Computed values

## a free-standing (111) film of 5 cation layers cut from non-polar orthorhombic (Pbcn) HfO2, indexed on a 4.9 × 5.7 × 5.2 Å cell, with 4 H2O taken up on each face per 48 Å² cell
r²SCAN+rVV10 results
remark: not checked against measurements; some molecules are loosely bound and turn easily; sensitive to the arrangement of H
deviation of the cation interplanar spacing d_1,2 from its bulk value (planes indexed from the higher-vacuum-level surface): 0.0 %
deviation of the cation interplanar spacing d_2,3 from its bulk value (planes indexed from the higher-vacuum-level surface): 0.1 %
deviation of the cation interplanar spacing d_3,4 from its bulk value (planes indexed from the higher-vacuum-level surface): 0.0 %
deviation of the cation interplanar spacing d_4,5 from its bulk value (planes indexed from the higher-vacuum-level surface): 0.2 %

## unsupported 5-cation-layer ZrO$_2$ (101) slab cleaved from the tetragonal P42/nmc phase, Miller indices referred to a 3.6 × 3.6 × 5.2 Å cell, 2 H$_2$O adsorbed per 45 Å² surface cell on each side
r²SCAN+rVV10 results
remark: not checked against measurements
deviation of the cation interplanar spacing d_1,2 from its bulk value (planes indexed from the surface, averaged over the two film surfaces): 2.7 %
deviation of the cation interplanar spacing d_2,3 from its bulk value (planes indexed from the surface, averaged over the two film surfaces): 0.9 %

## unsupported 6-cation-layer (001) slab cleaved from ferroelectric o-Hf$_{0.5}$Zr$_{0.5}$O$_2$ (Pca21), polar c axis, alternating Hf and Zr planes, 2 NH$_3$ adsorbed on each surface per 26 Å² cell, surfaces labeled by the as-cut polarization
r²SCAN+rVV10 results
remark: not checked against measurements; the film left that phase as it relaxed, and what it became depends on the search
relaxation of the metal-layer spacing d_1,2 compared with the bulk crystal (first layer on the positive side of the polarization): -10.1 %
relaxation of the metal-layer spacing d_2,3 compared with the bulk crystal (first layer on the positive side of the polarization): 12.1 %
relaxation of the metal-layer spacing d_3,4 compared with the bulk crystal (first layer on the positive side of the polarization): -8.9 %
relaxation of the metal-layer spacing d_4,5 compared with the bulk crystal (first layer on the positive side of the polarization): 12.0 %
relaxation of the metal-layer spacing d_5,6 compared with the bulk crystal (first layer on the positive side of the polarization): -8.7 %